Calculated properties

Within r2SCAN, the (21-34) surface of AuSn2P [R-3m] is found to have a work function of 4.44 eV.